Computed values

rhombohedral Gd6TaO12 [R-3] by OFR2 → density of states within about 0.4 eV of the Fermi level 0.248 states/eV per atom, spin polarisation near the Fermi level 94.67 %, largest spin moment on one atom 6.611 μB
monoclinic Mn6S4SeTe [Cm] by BEEF-vdW (remark: not the ground state) → density of states within about 0.4 eV of the Fermi level 0.419 states/eV per atom, spin polarisation near the Fermi level -65.34 %, largest spin moment on one atom 4.422 μB
tetragonal WCo2Pt [I-4m2], spin polarisation off by LDA (VWN) → density of states within about 0.4 eV of the Fermi level 1.231 states/eV per atom
Pd12Ag3Sn [P4/mmm] by optB88-vdW → density of states within about 0.4 eV of the Fermi level 0.885 states/eV per atom